Computed values

Task: estimate the AM05 result for a neutral tellurium vacancy in a sheet of InTe (36-site supercell).
Answer: ionization potential 5.1 eV

Task: estimate the r²SCAN+D3(BJ) result for a sheet of MgSn5O6 (space group Pmm2) (1 layer) (remark: doubtful).
Answer: ionization potential 5.7 eV

Q: What does r²SCAN+D3(BJ) give for trigonal InGaNAs(11-20) surface (space group No. 156) (5.4 Å thin film)?
A: The ionization potential is 4.9 eV.

Q: What does PBE0@PBE give for a 2D form of monoclinic Mo4S5SeTe2 (space group No. 8) (2-layer-thick film) (remark: doubtful)?
A: The ionization potential is 4.9 eV.

Q: What does DFT-PBE give for monoclinic HfTiO4(001) surface (space group No. 4) (10.2 Å thin film)?
A: The ionization potential is 3.9 eV.

Task: estimate the DFT-r2SCAN result for a 2D form of Al2TeS (remark: doubtful).
Answer: ionization potential 5.2 eV

Task: estimate the LAK result for AlN(11-20) surface (9.3 Å thin film).
Answer: ionization potential 6.1 eV
When AlN (P63mc) is measured, the ionisation energy is 9.5 eV (air-exposed epitaxial film, unchanged after sputter and anneal, synchrotron ARUPS).

Task: estimate the DFT-r2SCAN result for the (11-20) surface of CdHgZnSe3 (space group P3m1) (10.5 Å film).
Answer: ionization potential 5.8 eV

Task: estimate the DFT-PBEsol result for orthorhombic SnGe5(010) surface (space group No. 44) (H-capped slab of thickness 18.5 Å).
Answer: ionization potential 4.1 eV

Q: What does PBE+D3 give for a 2D form of monoclinic BiSbSTe2 (space group No. 12) (1L)?
A: The ionization potential is 4.5 eV.

Q: What does HSE06@PBE give for a 2D form of Ga6Te3SeS2 (remark: doubtful: the step to a band edge, which was taken from another method's bands, may not hold here)?
A: The ionization potential is 6.1 eV.

Task: estimate the DFT-PBEsol result for CuPt-ordered Ga2PAs(11-20) surface (3.9 Å thin film).
Answer: ionization potential 5.4 eV

Task: estimate the r²SCAN+D3(BJ) result for a 2D form of monoclinic Bi2InSbTe6 (space group No. 8) (1L) (remark: doubtful).
Answer: ionization potential 5.3 eV

Q: What does HSE06@PBE give for trigonal GaAlN2(11-20) surface (space group No. 156) (9.4 Å thin film)?
A: The ionization potential is 6.7 eV.

Task: estimate the PBEsol+D3(BJ) result for orthorhombic SnSiO4(010) surface (space group No. 65) (9.8 Å thin film).
Answer: ionization potential 7.1 eV

Q: What does HSE06@PBE give for trigonal Mg3P2(11-20) surface (space group No. 164) (6.2 Å thin film)?
A: The ionization potential is 5.0 eV.